Ta2WNbS6Se2 (space group No. 6) | PET-MAD-S 1.6 (machine-learned potential) (remark: doubtful: it includes the strain energy of another functional's geometry) | mixing energy relative to WTaS3Se and NbTaS3Se in the Pm structure: 6.424 meV/atom